Simulation summary

trigonal CsCdIrBr6 (P312, No. 149) was studied in r2SCAN+rVV10, where its principal EFG component Vzz at the Br site equals 36.3 ×10²¹ V/m², its electric field gradient asymmetry η at the bromine nucleus equals 0.71, its Br NQCC (absolute value) equals 271 MHz and its highest ν_NQR(Br) equals 146 MHz.

tetragonal AgGaGeSe4 (I-4, No. 82) was studied in r2SCAN+rVV10, where its principal EFG component Vzz at the Ge site equals 1.71 ×10²¹ V/m², its electric field gradient asymmetry η at the germanium nucleus equals 0.00, its Ge NQCC (absolute value) equals 8.12 MHz, its highest ν_NQR(Ge) equals 1.35 MHz, its principal EFG component Vzz at the Se site equals -27.4 ×10²¹ V/m² and its electric field gradient asymmetry η at the selenium nucleus equals 1.

Within r²SCAN, SrAg3Ga2 (C2/m) is found to have a principal EFG component Vzz at the Sr site of 1.59 ×10²¹ V/m², an electric field gradient asymmetry η at the strontium nucleus of 0.48, a Sr NQCC (absolute value) of 11.7 MHz and a highest ν_NQR(Sr) of 1.91 MHz.

Within r²SCAN, tetragonal BaCd2F7 (I4/mmm, No. 139) is found to have a principal EFG component Vzz at the Ba site of -3.21 ×10²¹ V/m², an electric field gradient asymmetry η at the barium nucleus of 0.00, a Ba NQCC (absolute value) of 18.3 MHz, a highest ν_NQR(Ba) of 9.16 MHz, a principal EFG component Vzz at the Cd site of 0.97 ×10²¹ V/m² and an electric field gradient asymmetry η at the cadmium nucleus of 0.00.